Calculated properties

V8SiGe3 [P422]; MACE-MPA-0 (machine-learned potential); bulk elastic modulus 145 GPa
ordered Ga0.8Al0.2P0.6As0.4 [R3m, rhombohedral]; DFT-PBEsol (remark: doubtful); static dielectric constant κ 13